1. hydroxylated m-HfO2(-111) with terminal and bridging OH coverages of 2.3 and 2.3 nm⁻², surface Hf atom (bonded to 6 O, and to N of the adsorbate; 1.8 Å below the adsorbate-free surface's top heavy atom; one of 2 alike) beside the adsorbed product of the step O-Hf(C5H5)(NMe2)2* + O3 → O-Hf(NMe2)2(C5H5O3)* (earlier: HfCp(NMe2)3 binds at O-H and loses NMe2 as HNMe2), coverage 0.76 per nm²: r2SCAN on r2SCAN+rVV10 geometries (remark: the product may have lower forms) Bader charge of Hf (ground state) 2.64 e, Bader charge of Hf (with the core hole, counting its charge) 2.76 e, range of the initial-state Hf 4f7/2 shifts over the like atoms (highest less lowest) 0.10 eV